First-principles data

Si dangling bond (backed by three C) with N in place of the Si near the interface of SiO2 on the polar faces of 4H-SiC (model 2), 0.8 Å deep in 4H-SiC, interface 1, Si-face (0001) 4H-SiC/SiO$_{2}$ by r²SCAN (remark: one site in one model; one charge is only metastable; the same calculation in HSE06 missed its lab check) -> transition level above valence band of 4H-SiC (0/-1) 2.68 eV, transition level above valence band of 4H-SiC (-1/-2) 3.04 eV